## ordered Mg₀.₂₅Cd₀.₇₅Te (Pmn2₁, #31)
r2SCAN results
magnetic moment: 0.00 μB/atom

## Ta₈Pt₂C₇ (tantalum platinum carbide) (P3̄m1, #164), (0001) surface plane
RPBE results
adsorption energy of whole H2O in RPBE: -0.08 eV

## ScZrRh2SbTe (P-4m2), (111) surface
r2SCAN+rVV10 results
remark: may be polar
surface energy: 1.79 J/m2

## LiCoC₄O₄ (P4̄3m, #215), (110) surface plane
band alignment in G0W0 (on r2SCAN's bands) results
ionisation energy by G0W0 at the most stable face: 7.76 eV
electron affinity by G0W0: 1.05 eV

## AgIn(SO₄)₂ (C2/m, #12)
a learned potential, harmonic, on a structure that the potential relaxed and DFT didn't results
lowest optical phonon at Γ (negative if imaginary) by a learned potential: 39 cm⁻¹
highest phonon at Γ without the LO shift by a learned potential: 1308 cm⁻¹
lowest phonon among the waves that double the cell (negative if imaginary) by a learned potential: 22 cm⁻¹
most imaginary phonon (negative, or 0 if there is none) by a learned potential: 0 cm⁻¹
top of the phonon spectrum by a learned potential: 1331 cm⁻¹
mean phonon frequency by a learned potential: 485 cm⁻¹

## Na₂₃In(CN₂)₁₂ (Cm, #8)
r2SCAN results
shear modulus: 20 GPa
Young's modulus: 52 GPa

## KHg2InS4 (I222), (001) surface
r2SCAN results
surface energy: 0.18 J/m2

## intermetallic CsAu₅ (P6/mmm, #191)
r2SCAN results
volume: 23.2 Å³/atom

## TlCaSn₂N₂ (thallium calcium tin nitride) (P3̄m1, #164)
r2SCAN+rVV10 results
magnetic moment: 0.00 μB/atom

## Sc₃Nb₂InB₈Sb (P3m1, #156)
r2SCAN results
shear modulus: 109 GPa
Young's modulus: 259 GPa

## Sc₅O₇ (scandium oxide) (C2/m, #12)
r2SCAN results
bulk modulus: 193 GPa

## La₃Zn₃As₃N₂ (P2₁/m, #11), (032) surface plane
r2SCAN+rVV10 results
surface energy: 0.80 J/m2

## rocksalt strontium telluride (Fm3̄m, #225), (100) surface plane
r2SCAN+rVV10 results
ionization potential: 4.73 eV

## KV₂Mo₂O₈(AsO₄) (P1̄, #2), neutral Mo monovacancy (v_Mo)
r2SCAN+rVV10 results
change of the net moment by a vacancy: 0.01 μB

## GdTi₄C₂O₄ (P2/m, #10)
r2SCAN results
volume: 11.5 Å³/atom

## KCu₃Se₂ (potassium copper selenide) (P3̄m1, #164)
r2SCAN results
shear modulus: 12 GPa
Young's modulus: 30 GPa